Computed values

Within DFT (r2SCAN), the N-F pair (N_O–Fᵢ) in baddeleyite-type HfO₂ (remark: N_O–F_i(+2) can rearrange into a lower defect; the host may rearrange around N_O–F_i(+2); N_O–F_i can rearrange into a lower defect; the host may rearrange around F_i(0); F_i can rearrange into a lower defect) is found to have an E_bind (positive if bound) for N_O[2+] + Fᵢ[0] → (N_O-Fᵢ)[2+] of 1.84 eV.
Within hybrid DFT (HSE06), the Ga-Y pair (Ga_Zr–Y_Zr) in monoclinic ZrO₂ (P2₁/c) (remark: the host may rearrange around Ga_Zr–Y_Zr(0); the host may rearrange around Ga_Zr(+1)) is found to have an E_bind (positive if bound) for Ga_Zr[1+] + Y_Zr[1-] → (Ga_Zr-Y_Zr)[0] of 1.66 eV.
The Mg-Na pair (Mg_Si–Naᵢ) in low quartz (SiO₂) was studied in DFT (r2SCAN) (remark: the host may rearrange around Mg_Si–Na_i(+1); the host may rearrange around Mg_Si(0)), where its E_bind (positive if bound) for Mg_Si[0] + Naᵢ[1+] → (Mg_Si-Naᵢ)[1+] equals 0.86 eV.
Within hybrid DFT (HSE06), the La-Zn pair (La_Al–Zn_Al) in alpha-Al₂O₃ (R-3c) (remark: the host may rearrange around La_Al–Zn_Al(+2)) is found to have an E_bind (positive if bound) for La_Al[1+] + Zn_Al[1+] → (La_Al-Zn_Al)[2+] of 0.49 eV.
Within hybrid DFT (HSE06), the Be-P pair (Be_Ga–P_N) in hexagonal GaN (remark: Be_Ga–P_N can rearrange into a lower defect) is found to have an E_bind (positive if bound) for Fermi level in the middle of the gap of 0.41 eV, an E_bind (positive if bound) for Fermi level at the conduction band minimum of 0.41 eV and an E_bind (positive if bound) for neutral defects of 1.15 eV.